DFT results

orthorhombic Ti2TaMoCo8 (Pmm2) was studied in r2SCAN (remark: doubtful), where its density of electronic states g(E) within roughly 0.4 eV on either side of the Fermi level equals 1.032 states/eV per atom, its spin polarization P close to the Fermi level equals -20.54 % and its largest on-site spin moment equals 1.631 Bohr magnetons.